We ran AM05 on ScNiAl4 in P21/m and found that its electronic density of states near the Fermi level (within about 0.4 eV) is 0.330 states/eV per atom.
We ran MS-PBEl on intermetallic ZrPd14In in P4/mmm and found that its electronic density of states near the Fermi level (within about 0.4 eV) is 1.054 states/eV per atom.
When intermetallic NiAu2Zn in P4/mmm is calculated with HISS (remark: doubtful), the electronic density of states near the Fermi level (within about 0.4 eV) is 0.202 states/eV per atom.
When a V(In)[0] center in ordered Ag3In0.5Al0.5 in R-3 (32-atom cell) is calculated with TM, the electronic density of states near the Fermi level (within about 0.4 eV) is 0.311 states/eV per atom.
When intermetallic Ti4WRu3 in P4/mmm is calculated with GGA-PBEsol, the electronic density of states near the Fermi level (within about 0.4 eV) is 0.546 states/eV per atom.
When intermetallic Fe2Co3Ni4 in C2/m is calculated with HISS, the electronic density of states near the Fermi level (within about 0.4 eV) is 0.244 states/eV per atom, the near-E_F spin polarization is -26.80 % and the maximum local spin moment is 3.351 μB.
We ran MS1 on intermetallic CaMg4Au2 in P42/mnm and found that its electronic density of states near the Fermi level (within about 0.4 eV) is 0.393 states/eV per atom.
When ordered Sn0.5Ge0.5 in P-1 is calculated with HSEsol, the electronic density of states near the Fermi level (within about 0.4 eV) is 0.030 states/eV per atom.
When a Zn(Al) center in intermetallic Mn3Co4Al in I4/mmm (1 in 4) is calculated with r²SCAN, the electronic density of states near the Fermi level (within about 0.4 eV) is 0.776 states/eV per atom, the near-E_F spin polarization is 40.80 %, the net spin magnetic moment per cell is 47.67 μB and the maximum local spin moment is 3.153 μB.
When Zn substituting for Ge (site 1 of 2) in Ni2Ge in P-62m (1 in 9) is calculated with DFT-LDA, the electronic density of states near the Fermi level (within about 0.4 eV) is 0.684 states/eV per atom.
We ran HSE on a Zr(Nb) center (8-fold site) in intermetallic Nb5W4 in I4/mmm (1 in 15) and found that its electronic density of states near the Fermi level (within about 0.4 eV) is 0.712 states/eV per atom.
We ran HSE on a Ti(Al) center (site 3 of 3) in intermetallic MoAl5 in P6322 (1 in 30) and found that its electronic density of states near the Fermi level (within about 0.4 eV) is 0.178 states/eV per atom.